Relaxed structures from a DFT study of the reaction Mo(CH2CHCH2)4* → Mo(CH2CHCH2)3(CH2CHCH)* + H* on Mo(110) precovered with 11.4 O per nm²

They can include metastable forms and reference structures, such as a clean host or a free molecule. Learned potentials proposed many of the starting structures, and made any amorphous part.

A slab (Mo100O20), relaxed in rev-vdW-DF2 with the first 50 atoms held:
120
Lattice="13.6343 0 0 -4.5448 12.8545 0 0 0 27.5" pbc="T T F"
Mo 0 0 6
Mo 2.727 0 6
Mo 5.454 0 6
Mo 8.181 0 6
Mo 10.907 0 6
Mo -0.909 2.571 6
Mo 1.818 2.571 6
Mo 4.545 2.571 6
Mo 7.272 2.571 6
Mo 9.998 2.571 6
Mo -1.818 5.142 6
Mo 0.909 5.142 6
Mo 3.636 5.142 6
Mo 6.363 5.142 6
Mo 9.089 5.142 6
Mo -2.727 7.713 6
Mo 0 7.713 6
Mo 2.727 7.713 6
Mo 5.454 7.713 6
Mo 8.181 7.713 6
Mo -3.636 10.284 6
Mo -0.909 10.284 6
Mo 1.818 10.284 6
Mo 4.545 10.284 6
Mo 7.272 10.284 6
Mo 0.909 1.286 8.226
Mo 3.636 1.286 8.226
Mo 6.363 1.286 8.226
Mo 9.089 1.286 8.226
Mo 11.816 1.286 8.226
Mo 0 3.856 8.226
Mo 2.727 3.856 8.226
Mo 5.454 3.856 8.226
Mo 8.181 3.856 8.226
Mo 10.907 3.856 8.226
Mo -0.909 6.427 8.226
Mo 1.818 6.427 8.226
Mo 4.545 6.427 8.226
Mo 7.272 6.427 8.226
Mo 9.999 6.427 8.226
Mo -1.818 8.998 8.226
Mo 0.909 8.998 8.226
Mo 3.636 8.998 8.226
Mo 6.363 8.998 8.226
Mo 9.089 8.998 8.226
Mo -2.727 11.569 8.226
Mo 0 11.569 8.226
Mo 2.727 11.569 8.226
Mo 5.454 11.569 8.226
Mo 8.181 11.569 8.226
Mo 8.167 0.068 10.423
Mo 1.848 2.469 10.44
Mo 0.938 5.049 10.439
Mo 8.185 7.738 10.45
Mo -0.874 10.193 10.428
Mo 1.85 10.265 10.427
Mo 7.291 10.289 10.415
Mo 0.92 12.806 10.429
Mo 6.362 12.851 10.441
Mo 4.588 2.523 10.474
Mo 12.734 2.523 10.468
Mo 7.259 2.612 10.47
Mo 10.001 2.581 10.459
Mo -1.804 5.114 10.466
Mo 3.683 5.104 10.484
Mo 6.348 5.178 10.513
Mo 9.1 5.174 10.452
Mo 0.046 7.631 10.454
Mo -2.701 7.691 10.475
Mo 2.77 7.695 10.502
Mo 5.434 7.759 10.535
Mo -3.615 10.25 10.452
Mo 4.527 10.344 10.467
Mo -4.527 12.8 10.478
Mo -1.789 12.755 10.451
Mo 5.484 11.715 12.536
Mo 3.785 0.885 12.65
Mo 9.219 1.386 12.634
Mo 2.844 3.454 12.625
Mo 1.898 6.034 12.634
Mo 6.377 9.166 12.635
Mo 0.162 11.213 12.596
Mo 1.071 1.122 12.719
Mo 11.939 1.279 12.661
Mo 0.115 3.681 12.715
Mo 11.02 3.845 12.716
Mo 8.288 3.974 12.665
Mo -0.824 6.249 12.72
Mo 10.074 6.406 12.723
Mo 7.344 6.56 12.685
Mo 0.936 8.662 12.678
Mo -1.754 8.842 12.669
Mo 9.117 9.016 12.708
Mo -2.569 11.353 12.716
Mo 8.225 11.59 12.667
Mo 2.754 11.956 12.655
Mo 6.325 1.72 12.8
Mo 3.499 9.434 12.783
Mo 5.324 4.294 12.951
Mo 4.383 6.876 13.001
O 5.585 0.017 13.61
O 1.827 10.327 13.643
O 4.434 2.566 13.706
O 3.539 5.127 13.719
O 2.585 7.69 13.71
O 2.393 0.105 13.895
O 13.204 0.31 13.861
O 1.436 2.723 13.909
O 12.292 2.84 13.9
O 9.558 2.912 13.855
O 6.821 3.311 13.876
O 0.503 5.296 13.905
O 11.369 5.447 13.931
O 8.615 5.596 13.89
O 5.868 5.957 13.949
O -0.46 7.893 13.905
O 10.459 8.067 13.88
O 7.637 8.238 13.866
O 4.924 8.622 13.905
O 9.561 10.647 13.865
